{"compound": "Zn4GeO6", "space_group": "P3", "system": "carriers: electrons", "method": "full matrix elements in PBEsol, on HSE06's bands", "electron mobility calculated with full electron–phonon matrix elements [cm2/V·s]": 120}
{"compound": "2H-MoS2", "space_group": "P6_3/mmc", "system": "carriers: electrons", "method": "full matrix elements in PBEsol, on HSE06's bands", "electron mobility calculated with full electron–phonon matrix elements [cm2/V·s]": 110}
{"compound": "2H-WSe2", "method": "full matrix elements in PBEsol, on HSE06's bands", "electron mobility calculated with full electron–phonon matrix elements [cm2/V·s]": 200}
{"compound": "stibnite-type BiSbSe3", "system": "carriers: electrons", "method": "full matrix elements in PBEsol, on HSE06's bands", "electron mobility calculated with full electron–phonon matrix elements [cm2/V·s]": 63}
{"compound": "α-GaO(OH)", "space_group": "Pnma", "system": "carriers: electrons", "method": "full matrix elements in PBEsol, on HSE06's bands", "electron mobility calculated with full electron–phonon matrix elements [cm2/V·s]": 220}
{"compound": "PdO2", "space_group": "P-3m1", "system": "carriers: electrons", "method": "full matrix elements in PBEsol, on HSE06's bands", "electron mobility calculated with full electron–phonon matrix elements [cm2/V·s]": 100}
{"compound": "BSe", "space_group": "P-3m1", "system": "carriers: electrons", "method": "full matrix elements in PBEsol, on HSE06's bands", "electron mobility calculated with full electron–phonon matrix elements [cm2/V·s]": 470}
{"compound": "delafossite CuInO2", "space_group": "R-3m", "system": "carriers: electrons", "method": "full matrix elements in PBEsol, on HSE06's bands", "electron mobility calculated with full electron–phonon matrix elements [cm2/V·s]": 190}
{"compound": "BeGeN2", "space_group": "P-4m2", "system": "carriers: electrons", "method": "full matrix elements in PBEsol, on HSE06's bands", "electron mobility calculated with full electron–phonon matrix elements [cm2/V·s]": 690}
{"compound": "AlSb", "system": "carriers: electrons", "method": "full matrix elements in PBEsol, on HSE06's bands", "electron mobility calculated with full electron–phonon matrix elements [cm2/V·s]": 350}
{"compound": "cubic Th3P4-type Ti3N4", "system": "carriers: electrons", "method": "full matrix elements in PBEsol, on HSE06's bands", "electron mobility calculated with full electron–phonon matrix elements [cm2/V·s]": 420}
{"compound": "Hf2CO2", "space_group": "P-3m1", "system": "carriers: both", "method": "full matrix elements in PBEsol, on HSE06's bands", "electron mobility calculated with full electron–phonon matrix elements [cm2/V·s]": 320, "mobility of holes computed using the full matrix elements [cm2/V·s]": 80}
{"compound": "ordered Ge0.125Si0.875C", "space_group": "C2", "method": "full matrix elements in PBEsol, on HSE06's bands", "electron mobility calculated with full electron–phonon matrix elements [cm2/V·s]": 2000, "mobility of holes computed using the full matrix elements [cm2/V·s]": 250}
{"compound": "WTeSe", "space_group": "R3m", "system": "carriers: electrons", "method": "full matrix elements in PBEsol, on HSE06's bands", "remark": "not converged", "electron mobility calculated with full electron–phonon matrix elements [cm2/V·s]": 540}
{"compound": "BaCu2Se2", "space_group": "I4/mmm", "method": "full matrix elements in PBEsol, on HSE06's bands", "electron mobility calculated with full electron–phonon matrix elements [cm2/V·s]": 82}
{"compound": "Zn2BeSe3", "space_group": "Cmc2_1", "system": "carriers: electrons", "method": "full matrix elements in PBEsol, on HSE06's bands", "electron mobility calculated with full electron–phonon matrix elements [cm2/V·s]": 610}